According to r2SCAN+rVV10, BCl3 adsorbed on AlN(10-10), with one NH2 on each top Al and one H on each top N (coverage 1.08 per nm², intact) has a deformation energy of the surface of 0.65 eV, a deformation energy of the adsorbate of 1.65 eV, an interaction energy of the deformed adsorbate and surface of -4.04 eV, a nonlocal dispersion term of the adsorption energy of -0.38 eV, a zero-point energy change on adsorption of 0.03 eV and a highest harmonic wavenumber of the adsorbate of 936 cm-1.
According to r2SCAN+rVV10, hexafluorobutadiene adsorbed on chlorinated monoclinic HfO2(-111), with 2.3 terminal Cl and 6.9 bridging Cl per nm² (coverage 0.76 per nm², intact) has a deformation energy of the surface of 0.00 eV, a deformation energy of the adsorbate of 0.00 eV, an interaction energy of the deformed adsorbate and surface of -0.47 eV and a nonlocal dispersion term of the adsorption energy of -0.32 eV.
According to r2SCAN+rVV10, EtOH adsorbed on β-Si3N4(0001) with 6.0 Cl and 6.0 NH per nm² (coverage 0.67 per nm², intact) (remark: at best metastable, as a reacted form is lower in r2SCAN+rVV10) has a deformation energy of the surface of 0.01 eV, a deformation energy of the adsorbate of 0.00 eV, an interaction energy of the deformed adsorbate and surface of -0.29 eV and a nonlocal dispersion term of the adsorption energy of -0.16 eV.
At the r2SCAN+rVV10 level, atomic N adsorbed on GaAs(100)-(2×2), ending in As dimers with one H each (coverage 0.78 per nm²) (remark: at best metastable, as a reacted form is lower in r2SCAN+rVV10; a bond of the surface opens) shows a deformation energy of the surface of 1.95 eV, an interaction energy of the deformed adsorbate and surface of -5.69 eV, a nonlocal dispersion term of the adsorption energy of -0.07 eV, a zero-point energy change on adsorption of 0.10 eV and a highest harmonic wavenumber of the adsorbate of 710 cm-1.
At the r2SCAN+rVV10 level, acetylacetone (enol) adsorbed on fluorinated hexagonal La2O3(0001), with 15.0 F per nm² (coverage 0.83 per nm², intact) (remark: one of several forms of this termination; the surface is metastable, as it has a lower form) shows a deformation energy of the surface of 0.24 eV, a deformation energy of the adsorbate of 0.06 eV, an interaction energy of the deformed adsorbate and surface of -1.55 eV and a nonlocal dispersion term of the adsorption energy of -0.41 eV.
At the r2SCAN+rVV10 level, N2 adsorbed at a hydroxylated wurtzite ZnO(0001) surface bearing 5.6 OH in bridging sites per nm² (coverage 0.92 per nm², intact) (remark: the slab has an unscreened polarization field) shows a deformation energy of the surface of 0.00 eV, a deformation energy of the adsorbate of 0.00 eV, an interaction energy of the deformed adsorbate and surface of -0.18 eV, a nonlocal dispersion term of the adsorption energy of -0.12 eV, a zero-point energy change on adsorption of 0.02 eV and a highest harmonic wavenumber of the adsorbate of 2408 cm-1.
At the r2SCAN+rVV10 level, the TMGa precursor adsorbed on a bare (100)-oriented NiO substrate (coverage 0.73 per nm², intact) (remark: no Hubbard U) shows a deformation energy of the surface of 0.16 eV, a deformation energy of the adsorbate of 0.52 eV, an interaction energy of the deformed adsorbate and surface of -2.32 eV and a nonlocal dispersion term of the adsorption energy of -0.52 eV.
At the r2SCAN+rVV10 level, SiMe4 adsorbed on bare Al(111) (coverage 0.91 per nm², intact) shows a deformation energy of the surface of 0.00 eV, a deformation energy of the adsorbate of 0.00 eV, an interaction energy of the deformed adsorbate and surface of -0.32 eV and a nonlocal dispersion term of the adsorption energy of -0.23 eV.
At the r2SCAN+rVV10 level, HBr adsorbed on Ge(111), with one H on each top Ge atom (coverage 0.80 per nm², intact) shows a deformation energy of the surface of 0.01 eV, a deformation energy of the adsorbate of 0.00 eV, an interaction energy of the deformed adsorbate and surface of -0.15 eV, a nonlocal dispersion term of the adsorption energy of -0.09 eV, a zero-point energy change on adsorption of 0.02 eV and a highest harmonic wavenumber of the adsorbate of 2432 cm-1.
At the r2SCAN+rVV10 level, Zr(NEtMe)4 adsorbed on W(110), with half a layer of O in threefold hollows (2×1) (coverage 0.59 per nm², intact) (remark: at best metastable, as a reacted form is lower in r2SCAN+rVV10) shows a deformation energy of the surface of 0.66 eV, a deformation energy of the adsorbate of 2.28 eV, an interaction energy of the deformed adsorbate and surface of -5.65 eV and a nonlocal dispersion term of the adsorption energy of -1.53 eV.
According to r2SCAN+rVV10, Cl2 adsorbed on α-cristobalite SiO2(101) with 4.9 F per nm² (coverage 0.61 per nm², intact) has a deformation energy of the surface of 0.01 eV, a deformation energy of the adsorbate of 0.00 eV, an interaction energy of the deformed adsorbate and surface of -0.29 eV, a nonlocal dispersion term of the adsorption energy of -0.16 eV, a zero-point energy change on adsorption of 0.01 eV and a highest harmonic wavenumber of the adsorbate of 550 cm-1.
According to r2SCAN+rVV10, SiH2I2 adsorbed on fluorinated rutile TiO2(110), with 5.2 terminal F and 5.2 bridging F per nm² (coverage 0.87 per nm², intact) (remark: the gap nearly closes, so it's sensitive to the cell and method; the surface is metastable, as it has a lower form; at best metastable, as a reacted form is lower in r2SCAN+rVV10) has a deformation energy of the surface of 0.01 eV, a deformation energy of the adsorbate of 0.00 eV, an interaction energy of the deformed adsorbate and surface of -0.44 eV, a nonlocal dispersion term of the adsorption energy of -0.33 eV, a zero-point energy change on adsorption of 0.01 eV and a highest harmonic wavenumber of the adsorbate of 2271 cm-1.
At the r2SCAN+rVV10 level, acetylacetone (enol) adsorbed on InP(100)-(2×2), ending in P dimers with one H each (coverage 0.72 per nm², intact) shows a deformation energy of the surface of 0.03 eV, a deformation energy of the adsorbate of 0.02 eV, an interaction energy of the deformed adsorbate and surface of -0.88 eV and a nonlocal dispersion term of the adsorption energy of -0.41 eV.
According to r2SCAN+rVV10, SiHCl3 on hydroxylated β-Ga2O3(010) (5.8 terminal and 5.8 bridging OH per nm²) (coverage 0.73 per nm², intact) (remark: at best metastable, as a reacted form is lower in r2SCAN+rVV10; a bond of the surface opens) has a deformation energy of the surface of 3.66 eV, a deformation energy of the adsorbate of 4.32 eV, an interaction energy of the deformed adsorbate and surface of -9.46 eV, a nonlocal dispersion term of the adsorption energy of -0.54 eV, a zero-point energy change on adsorption of 0.05 eV and a highest harmonic wavenumber of the adsorbate of 1852 cm-1.
At the r2SCAN+rVV10 level, RuCp2 adsorbed on bare Cu(110) (coverage 0.93 per nm², intact) (remark: partly dissociated, with a bond stretched by over 18%) shows a deformation energy of the surface of 0.25 eV, a deformation energy of the adsorbate of 5.38 eV, an interaction energy of the deformed adsorbate and surface of -6.70 eV and a nonlocal dispersion term of the adsorption energy of -1.01 eV.
According to r2SCAN+rVV10, BCl3 on GaN(10-10) with each top-layer Ga capped by one F and each top-layer N by one H (coverage 1.01 per nm², intact) (remark: at best metastable, as a reacted form is lower in r2SCAN+rVV10) has a deformation energy of the surface of 0.01 eV, a deformation energy of the adsorbate of 0.02 eV, an interaction energy of the deformed adsorbate and surface of -0.56 eV, a nonlocal dispersion term of the adsorption energy of -0.30 eV, a zero-point energy change on adsorption of 0.01 eV and a highest harmonic wavenumber of the adsorbate of 969 cm-1.